Calculated properties

With r²SCAN ΔSCF on r²SCAN+rVV10 geometries, we obtain for a surface Cu atom (bonded to 9 Cu, and to N of the adsorbate; 0.1 Å above the adsorbate-free surface's top heavy atom; one of 2 alike) beside intact adsorbed MeNHNH2 on clean Cu(111) (coverage 1.14 per nm²) (remark: its lab check passed, but had no case like this) a core-level Cu 2p3/2 binding energy (from the Fermi level, calibrated to one measured line) of 932.55 eV, a core-level Cu 2p3/2 binding-energy shift (relative to the substrate's own line) of -0.26 eV, an initial-state part of the Cu 2p3/2 shift (relative to the substrate's own line) of -0.25 eV and a final-state (screening) part of the Cu 2p3/2 shift (relative to the substrate's own line) of -0.01 eV.